an O vacancy holding two H in amorphous In-Ga-Zn oxide (In:Ga:Zn = 2:1:1), 8 sampled sites that can trap electrons, Fermi level at the conduction band minimum
functional: DD-PBE0
remark: a learned potential made the glass; not checked against measurements
site fraction with stable q = +2: 100 %

V_O in a-In-Ga-O (In:Ga = 3:1), 28 sampled sites that can trap electrons, Fermi level at the conduction band minimum
functional: DD-PBE0
remark: a learned potential made the glass; not checked against measurements
site fraction with stable q = +2: 57 %
site fraction with stable q = 0: 43 %

V_O defect in amorphous In-Ga-Zn oxide, In/Ga/Zn = 3/1/1, 29 sampled sites that can trap electrons, Fermi level at the conduction band minimum
functional: HSE06 (relaxed in HSE06)
remark: a learned potential made the glass; not checked against measurements
site fraction with stable q = +2: 83 %
site fraction with stable q = 0: 17 %

two H on one O site, (2H)_O, in amorphous InGaZnO₄ with a low density of 4.75 g/cm³, 8 sampled sites that can trap electrons, Fermi level at the conduction band minimum
functional: HSE06 (relaxed in HSE06)
remark: a learned potential made the glass; not checked against measurements
site fraction with stable q = +2: 62 %
site fraction with stable q = 0: 38 %

an O vacancy in amorphous In-Ga-Zn oxide (In:Ga:Zn = 10:1:1), 25 sampled sites that can trap electrons, Fermi level at the conduction band minimum
functional: HISS
remark: a learned potential made the glass; not checked against measurements
site fraction with stable q = +2: 76 %
site fraction with stable q = 0: 24 %

an O vacancy holding two H in amorphous In2O3, 7 sampled sites that can trap electrons, Fermi level at the conduction band minimum
functional: r2SCAN
remark: a learned potential made the glass; not checked against measurements
site fraction with stable q = +2: 100 %

O vacancy occupied by two H in amorphous In-Zn oxide with In:Zn = 1:5, 6 sampled sites that can trap electrons, Fermi level at the conduction band minimum
functional: DD-PBE0
remark: a learned potential made the glass; not checked against measurements
site fraction with stable q = +2: 100 %